Simulation summary

Q: What does MACE-MPA-0 (machine-learned potential) give for a neutral Co vacancy (site 1 of 6) in Ta2NbMoCo12 (C2) (32-atom cell, from the pure elements)?
A: The formation energy is 1.67 eV.

Task: estimate the r2SCAN+rVV10 result for Li_i^× in CoCaTeO6 (P312) (27-atom simulation cell, with respect to the elemental phases) (remark: doubtful: the run may have ended in a false, metastable or unconverged electronic or spin state).
Answer: formation energy -3.91 eV

Task: estimate the MACE-MPA-0 (machine-learned potential) result for V_Cr^× in CrB2 (P63/mmc) (Cr-rich environment, 48 atoms per supercell).
Answer: formation energy 3.54 eV

Q: What does HSE06 give for V_Zn^× in Ga2Zn3Sr (P6/mmm) (36-atom simulation cell, with respect to the elemental phases) (remark: doubtful: it includes the strain energy of another functional's geometry)?
A: The formation energy is 0.53 eV.

Task: estimate the PBEsol result for V_Ge^× (site 1 of 2) in TiZrGe4O12 (C2) (36-atom simulation cell, with respect to the elemental phases).
Answer: formation energy 9.42 eV

Q: What does r2SCAN+rVV10 give for a neutral Te-on-Cd antisite (site 5 of 7) in Cd7STe6 (R3m) (42-atom cell, from the pure elements)?
A: The formation energy is 2.39 eV.

Task: estimate the r²SCAN result for Pt_Ba^× in Pt7CaBa2B2 (C2/m) (36-atom simulation cell, with respect to the elemental phases).
Answer: formation energy 2.93 eV

Task: estimate the r2SCAN+D3(BJ)-ATM result for F_i^× in Tl3Cs2Br5 (C2/m) (30-atom simulation cell, with respect to the elemental phases).
Answer: formation energy -1.54 eV

Task: estimate the r²SCAN result for V_Sn^× (2-fold site) in Bi2Sn6Pd (P31m) (27-atom simulation cell, with respect to the elemental phases).
Answer: formation energy 0.10 eV

Q: What does PBEsol give for a neutral Sc-on-Pt antisite in Sc4Pt2AgZn (R-3m) (32-atom cell, from the pure elements)?
A: The formation energy is 3.27 eV.

Q: What does r²SCAN give for V_In^× (site 2 of 3) in AlIn3N4 (Pmn21) (32-atom simulation cell, with respect to the elemental phases)?
A: The formation energy is 6.04 eV.

Q: What does PET-MAD-S 1.6 (machine-learned potential) give for V_Ge^× (site 1 of 2) in SnGe3Si6 (I-4m2) (30-atom simulation cell, with respect to the elemental phases)?
A: The formation energy is 3.89 eV.

Task: estimate the PBEsol result for Ti_Pb^× (site 2 of 3) in TiZr2Pb3O9 (P3m1) (30-atom simulation cell, with respect to the elemental phases).
Answer: formation energy -0.20 eV

Task: estimate the r2SCAN+D3(BJ)-ATM+SOC result for Se_i^× in MgCa4Se5 (R-3m) (40-atom simulation cell, with respect to the elemental phases) (remark: doubtful: it includes the strain energy of another functional's geometry).
Answer: formation energy 1.78 eV

Task: estimate the r2SCAN+rVV10 result for V_Te^× (site 2 of 2) in Y8SiBi3Te4 (R-3m) (32-atom simulation cell, with respect to the elemental phases).
Answer: formation energy 4.26 eV

Q: What does HSE06 give for a neutral O vacancy (site 2 of 4) in Cu4In3GaO8 (P2/m) (32-atom cell, from the pure elements) (remark: doubtful: it includes the strain energy of another functional's geometry)?
A: The formation energy is 4.09 eV.

Q: What does r2SCAN+D3(BJ) give for V_Te^× (site 2 of 2) in Hf3Se4Te2 (P3m1) (36-atom simulation cell, with respect to the elemental phases)?
A: The formation energy is 3.42 eV.

Q: What does HSE06 give for Ag_Ni^× (site 3 of 4) in In6AgAuNi4 (P2/m) (36-atom simulation cell, with respect to the elemental phases) (remark: doubtful: it includes the strain energy of another functional's geometry)?
A: The formation energy is 0.67 eV.

Q: What does PET-OMAD-S (machine-learned potential) give for V_Sc^× (site 1 of 3) in Sc5S7 (C2/m) (Sc-rich environment, 36 atoms per supercell)?
A: The formation energy is 4.22 eV.

Task: estimate the PET-OMAD-S (machine-learned potential) result for Ag_Sc^× (next to 4 Ag and 9 Sc) in AgRuSc4 (P4/mmm) (24-atom simulation cell, with respect to the elemental phases).
Answer: formation energy -0.05 eV

Task: estimate the HSE06 result for V_Ge^× (site 3 of 5) in SnGe11 (P31m) (Ge-rich environment, 36 atoms per supercell) (remark: doubtful: it includes the strain energy of another functional's geometry).
Answer: formation energy 2.53 eV

Task: estimate the MS-PBEl result for V_Sn^× in SnCrO2 (R-3m) (28-atom simulation cell, with respect to the elemental phases) (remark: doubtful: it includes the strain energy of another functional's geometry).
Answer: formation energy 0.09 eV

Q: What does LDA give for Ta_Cu^× in TaCuRb2S4 (Fddd) (32-atom simulation cell, with respect to the elemental phases) (remark: doubtful: it includes the strain energy of another functional's geometry)?
A: The formation energy is 0.60 eV.

Q: What does HSE06 give for V_Pd^× (12-fold site) in Al2Pd5Np (Fmmm) (32-atom simulation cell, with respect to the elemental phases) (remark: doubtful: it includes the strain energy of another functional's geometry)?
A: The formation energy is 1.99 eV.